First-principles data

amorphous SiO2 with 4.1 OH per nm², reaction [C4H12NSi]* + Ru(dmbd)(CO)3 → [C4H12NSi]Ru(dmbd)(CO)2* + CO (Ru(dmbd)(CO)3 = tricarbonyl(2,3-dimethylbutadiene)ruthenium) at a full inhibitor layer of bis(dimethylamino)dimethylsilane (bound by SiMe2(NMe2)2 + H* → SiC4H12N* + C2H7N; 2.1 per nm²), less one molecule per cell,, 1.45 nm² cell, gas at 10 Pa by transition-state theory on ωB97M-V//r2SCAN+rVV10 (remark: not checked against measurements; a higher saddle may lie on the way; an unconfirmed saddle; one patch of a glass that a learned potential made; the reference layer relaxed to a lower form; the slab has a lower form; with estimated vibrations) -> log₁₀ of the net reaction rate per surface site (s⁻¹) at 150 °C, side reactions ignored -19.2, log₁₀ of the net reaction rate per surface site (s⁻¹) at 250 °C, side reactions ignored -16.2, log₁₀ of the net reaction rate per surface site (s⁻¹) at 350 °C, side reactions ignored -14.2